Calculated properties

* LuHf23TaSi7O64 (Cm, no. 8): a learned potential, on a structure that the potential relaxed and DFT didn't volume by a learned potential, on a structure that it relaxed and DFT didn't 10.54 Å³ per atom, formation energy by a learned potential, on a structure that it relaxed and DFT didn't -3.676 eV per atom, energy above rivals by a learned potential, on a structure that it relaxed and DFT didn't 73 meV per atom